{"formula": "amorphous SiO2 surface with an OH density of 4.1 nm⁻²", "case": "reaction O-[C3H9Si]* + GaMe3 → O-GaMe2* + [C3H9Si]Me (GaMe3 = trimethylgallium) at a full inhibitor layer of (dimethylamino)trimethylsilane (bound by SiMe3(NMe2) + H* → SiC3H9* + C2H7N; 2.8 per nm²), simulation cell cross-section 1.45 nm²", "xc": "r2SCAN+rVV10", "remark": "one patch of a glass that a learned potential made; the slab has a lower form", "reacting Si-C distance at the transition state [Å]": 2.20, "reacting Ga-O distance at the transition state [Å]": 1.96, "reacting Si-O distance at the transition state [Å]": 2.13, "reacting Ga-C distance at the transition state [Å]": 2.20}
{"formula": "amorphous Al2O3 surface with an OH density of 7.2 nm⁻²", "case": "reaction O-[C3H9Si]* + InMe3 → O-InMe2* + [C3H9Si]Me (InMe3 = trimethylindium) at a full inhibitor layer of (dimethylamino)trimethylsilane (bound by SiMe3(NMe2) + H* → SiC3H9* + C2H7N; 2.7 per nm²), less one molecule per cell,, simulation cell cross-section 1.11 nm²", "xc": "r2SCAN+rVV10", "remark": "one patch of a glass that a learned potential made; the slab has a lower form", "reacting Si-C distance at the transition state [Å]": 2.99, "reacting In-O distance at the transition state [Å]": 2.61, "reacting Si-O distance at the transition state [Å]": 1.75, "reacting In-C distance at the transition state [Å]": 5.11}